DFT results

HSE06@PBE run on Sr2HfSnO6 in P4/mmm finished: theoretical band gap = 4.48 eV
HSE06@PBE run on ordered Ge0.25Si0.75O2 in C2, -1.2% [010] uniaxial strain finished: theoretical band gap = 6.75 eV
MACE-MPA-0+D3(BJ) (machine-learned potential) run on Ta2SnTiO8 in I-42m finished: lowest optical phonon at the zone centre (negative if imaginary) = -181.5 cm⁻¹
PET-OMAD-S (machine-learned potential) run on SrTiO3 in R3m (remark: doubtful: the cell is unstable against strain in DFT) finished: elastic constant C44 = 48.98 GPa, Poisson's ratio (Hill average) = 0.290, longitudinal speed of sound in a polycrystal = 6.785 km/s, transverse speed of sound in a polycrystal = 3.690 km/s, elastic Debye temperature = 538.5 K; vs experimental value: SrTiO3 (Pm-3m): Poisson's ratio 0.23; SrTiO3 (perovskite, Pm-3m): longitudinal speed of sound 8.03 km/s (isotropic aggregate value), Debye temperature 689.6 K (298 K, from elastic constants, from room-temperature elastic constants); SrTiO3 (perovskite, cubic, Pm-3m): transverse speed of sound 4.778 km/s (298 K, Hill average of single-crystal constants, ultrasonic pulse)
WC run on ordered Mg0.25Cd0.75Se in Amm2 finished: hole mass (harmonic mean over directions) = 0.269 m_e
GGA-PBEsol run on Li2CuN in P3m1, +1.5% [11-20] uniaxial strain finished: lattice constant a = 3.625 Å, lattice constant c = 7.501 Å, density = 3.523 g/cm³, mean distance to the nearest neighbour = 1.979 Å, shortest distance from Li to its first shell of neighbours = 1.888 Å, longest distance from Li to its first shell of neighbours = 2.494 Å
PET-MAD-S 1.6 (machine-learned potential) run on Co2PAs in Pmc21, -1.2% biaxial strain in the (001) plane finished: energy relative to the unstrained cell = 2.856 meV/atom, mean in-plane stress, positive in tension = -3.168 GPa
HSE06@PBE run on In2GeSiO7 in Cm, +6.75% shear, axes [001] and [010] finished: theoretical smallest direct gap = 4.257 eV
GGA-PBE run on RuNiGaAl in P4mm, ε_biax = -3% in the (001) plane finished: density of states within about 0.2 eV of the Fermi level = 0.366 states/eV per atom, mean Fermi velocity = 5.231 10⁵ m/s
GGA-PBE run on half-Heusler NiMnSb in F-43m finished: density of states within about 0.2 eV of the Fermi level = 0.240 states/eV per atom, mean Fermi velocity = 8.220 10⁵ m/s, spin polarisation near the Fermi level = 94.93 %, largest spin moment on one atom = 3.540 μB; vs experimental value: ordered moment 3.85 μB (half-Heusler, for Mn, spin moment only, XMCD sum rules)
rev-vdW-DF2 run on MnTiO2Br2 in Pmm2 finished: volume = 18.7 Å³/atom
GGA-PBEsol run on HfZr2N3 in P2/m (remark: doubtful: it includes the strain energy of another functional's geometry) finished: formation energy = -1.97 eV/atom